L12 Co3Ti (Pm-3m, No. 221), +2.4% (110) biaxial strain / GGA-PBEsol (remark: without LO-TO splitting) / ω_max(Γ): 286 cm^-1
MgZnO2 (magnesium zinc oxide) (P4/mmm, No. 123) / r²SCAN / directionally averaged lattice thermal conductivity κL at room temperature: 20.53 W/mK / lattice thermal conductivity perpendicular to the c axis at room temperature: 20.71 W/mK / κL along the c axis at room temperature: 20.16 W/mK / average lattice thermal conductivity of the isotopically pure crystal at room temperature: 21.08 W/mK
GeO8Ti3 (Pmmm, No. 47), cell parameters taken from Sn3GeO8 / evGW@r2SCAN / calculated minimum direct energy gap: 2.841 eV
F6NO2Ru (Cmmm, No. 65) / r2SCAN+D3(BJ) (remark: doubtful) / b: 6.838 Å / minimum first-shell coordination distance d_min of N: 1.114 Å / longest N bond length in the first coordination shell: 1.114 Å
WFe5 intermetallic (P-62m, No. 189), cell parameters taken from WNi5 / GGA-PBEsol / net spin moment: 0.19 μB per atom
Ga2BP3 (P3m1) / TASK (remark: doubtful) / electron effective mass: 0.23 m₀
CoPS (Pmn21, No. 31), uniaxially strained by +2% along [100] / r²SCAN / strain energy Es: 4.140 meV atom⁻¹ / σ (uniaxial, tension positive): 4.922 GPa
WMo3N4 (tungsten molybdenum nitride) (P3m1, No. 156) / PET-OMat-S (machine-learned potential) / E_f: -0.24 eV/atom